compound, system, method, remark, result
gaseous Rh(PF3)2, name: bis(trifluorophosphine)rhodium, B2GP-PLYP-D3(BJ)//ωB97X-D3(BJ), not checked against measurements, vertical IE 8.44 eV; adiabatic ionization potential 7.56 eV; electron affinity (vertical) 2.10 eV; adiabatic electron affinity EA_ad 2.85 eV
"4H-SiC(0001), with one OH on each top Si atom", "reaction O-H* + MoO2Cl2 → O-MoO2Cl* + HCl (first ligand exchange), 0.98 nm² cell", RPBE//r2SCAN+rVV10, r2SCAN+rVV10 missed its lab check on barriers; a higher saddle may lie on the way; on the hexagonally stacked one of this polytype's two terraces, "activation energy from the adsorbed state 1.30 eV; saddle-point energy relative to the separated reactants 1.57 eV; activation energy of the reverse reaction starting from the adsorbed products 0.84 eV; maximum uphill energy along the full pathway through desorption, from any state to any later one 1.57 eV"
low-density a-InGaZnO4 model with ρ = 5.24 g·cm⁻³, "Ga atom (bonded to 4 O at 1.82 to 1.85 Å), defect-free, quenched sample 5", HSE06 on r2SCAN geometries, such values missed their lab check; a learned potential made the glass, ⁷¹Ga NMR quadrupolar coupling parameter C_Q -14.2 MHz
clean Cu(111), "reaction RuO4 → RuO3* + O* at a full inhibitor layer of methanethiol (bound by MeSH → CH3S* + ½ H2; 6.1 per nm²), 1.48 nm² cell", r2SCAN+rVV10, -, "qB(reacting Ru, TS) from Bader charge analysis 1.66 e; qB(reacting O, TS) from Bader charge analysis -1.05 e"
gas-phase dissociative electron attachment e⁻ + Pd(allyl)H → PdH⁻ + allyl, -, PBE0-D3(BJ)//ωB97X-D3(BJ), not checked against measurements, thermodynamic threshold (T = 0 K) 0.91 eV
bcc-W(110)/IrAl(110) (CsCl structure) heterointerface, "listed from the bottom up, matched at 4:2 surface cells, strained by up to 2.9%, close-packed rows parallel", RPBE, the same calculation in r2SCAN missed its lab check; an idealized interface, Wa for IrAl over W 4.35 J m-2
"polar orthorhombic (Pca21) ZrO2 with La on 3.12% of the cation sites, Y on 3.12% of the cation sites and compensating vacancies on 1.56% of the O sites", "stress-free, one quasi-random Zr30LaYO63 cell", DFT-r2SCAN, not checked against measurements, orientationally averaged ε∞ 4.98
the gas-phase ligand exchange Sc(MeCp)3 + AlH3 → ScH(MeCp)2 + AlH2(MeCp), -, collision-limit rate theory on PBE0-D3(BJ)//ωB97X-D3(BJ), "not checked against measurements; no saddle was found, and the real rate may be far lower; the pair may be trapped as a complex", upper bound on log10 k_HPL at 100 °C (k in cm³/molecule/s) -9.5; upper bound on log10 k_HPL at 200 °C (k in cm³/molecule/s) -9.4; upper bound on log10 k_HPL at 300 °C (k in cm³/molecule/s) -9.3; upper bound on log10 k_HPL at 400 °C (k in cm³/molecule/s) -9.3
unimolecular gas-phase decomposition of Rh(CO)3(NO) to Rh(CO)2(NO) + CO, -, PBE0-D3(BJ)//ωB97X-D3(BJ), not checked against measurements, D_0 1.03 eV
Si(100)-(2×1) slab with one OH at the same end of every dimer in a row and one H at the opposite end, "N atom (in C2H6N; bonded to 2 C, and to Si of the surface) of reacted Sn(NMe2)4 (split into C6H19N3Sn (with H from the slab, on Si) and C2H6N (on Si)), coverage 0.85 per nm²", r2SCAN on r2SCAN+rVV10 geometries, other products may be lower, "atoms-in-molecules (AIM) charge on N in the ground state -1.54 e; final-state Bader charge of N, including the core-hole charge -1.34 e; screening electrons gained by the adsorbate with the core hole (Bader count, which overstates charge transfer) 0.20"
amorphous InGaZnO_x (In/Ga/Zn molar ratio 5/1/6), "In atom (with a share of the trapped electrons; neighbours O at 2.14, 2.27, 2.34 and 2.42 Å; nearest metal Zn at 2.84 Å; 1.57 Å from the defect) at an O vacancy holding one H (charge -1; as H on metal; the missing O was bonded to 2 In and 2 Zn; nearest metals In at 1.6 Å, In at 1.9 Å, In at 2.5 Å, Zn at 2.5 Å and Zn at 2.8 Å)", HSE06 on r2SCAN geometries, "such values missed their lab check, which had only other elements; a learned potential made the glass; it may ionize in a larger cell; metals trap two of the electrons, and in HSE06 such forms are almost never as stable as charge +1; includes a lasting rearrangement of the glass", nuclear quadrupole interaction constant C_Q(¹¹⁵In) -231 MHz; η (EFG) 0.72
Na atom inserted into amorphous ZnSnO3, "charge +1, mean over cells", DFT-r2SCAN, a learned potential made the glass, "Na Bader charge, transition-state configuration of migration 0.85 e; total magnetic moment at the transition state of migration 0 μ_B; nearest-neighbor distance of Na at the transition state of migration 2.09 Å; strain energy of the glass at the transition state of migration 1.81 eV"